DFT results

| Compound | Space group | Case | Theory | Remark | Result |
|---|---|---|---|---|---|
| amorphous SiO2 with 4.1 OH per nm² | - | etch step (*O)3Si(OH) + HF(g) + NH3(g) → (*O)3SiF + H2O(g) + NH3(g) (HF replacing OH, with NH3 as the proton's relay), at a site where one Si atom starts bonded to O at 1.59, O at 1.61, O at 1.64, O at 1.65 Å, 1.45 nm² cell | r2SCAN+rVV10 | not checked against measurements; one patch of a glass that a learned potential made; one site of one small amorphous model; the surface is metastable, as it has a lower form | combined adsorption energy of the two reactant molecules before reaction (negative = exothermic) -1.83 eV; reaction energy from the separated reactants to the separated products -0.34 eV; reaction energy from the separated reactants to the adsorbed products, before desorption -1.64 eV; co-desorption energy of the two gaseous products 1.30 eV |
| Al,Si-codoped t-Hf0.5Zr0.5O2 (P42/nmc) with 12.5% Al and 6.25% Si on the cation sublattice and 3.12% of O sites vacant for charge compensation | - | σ = 0, single SQS configuration, Hf13Zr13Al4Si2O62 | r2SCAN+rVV10 | not checked against measurements; the tetragonal cell is distorted, and is tetragonal only on average | mean high-frequency relative permittivity 4.51 |
| zinc-blende InP | F-43m, cubic | C atom occupying a P lattice site, charge -1, Td symmetry, local vibrational mode: the only one, 3-fold degenerate | DFT (r2SCAN) | - | harmonic vibrational frequency 526 cm⁻¹; harmonic vibrational frequency (64-site supercell, single k-point) 526 cm⁻¹; vibrational frequency in the harmonic approximation with the defect's C labelled as ¹³C rather than ¹²C 506 cm⁻¹ |
| gaseous HfCl3(NEtMe) | - | name: trichloro(ethylmethylamido)hafnium | PBE0-D3(BJ)//ωB97X-D3(BJ) | not checked against measurements | ionisation energy (vertical) 8.87 eV; AIE 8.31 eV; adiabatic electron affinity (EA_a) 0.59 eV; vertical electron detachment energy of the anion 1.62 eV |